DFT results

* Rh8Ni6SnGe (Cmmm): r²SCAN (remark: doubtful) arithmetic mean of the Voigt and Reuss shear moduli 75.95 GPa, Young's modulus (Voigt–Reuss–Hill average) 204.4 GPa, largest normal-mode wavenumber at the simulation cell's Brillouin-zone center 257.1 cm-1, Poisson's ratio (Voigt–Reuss–Hill average) 0.345, vL (polycrystal) 5.447 km/s, isotropic aggregate VS 2.647 km/s
* Sc3AgAl3Ge2 (P-62m): PET-OMat-S (machine-learned potential) arithmetic mean of the Voigt and Reuss shear moduli 40.88 GPa, Young's modulus (Voigt–Reuss–Hill average) 106.4 GPa, single-crystal elastic constant C11 131.6 GPa, single-crystal elastic constant C12 75.86 GPa, single-crystal elastic constant C13 59.82 GPa, single-crystal elastic constant C33 148.9 GPa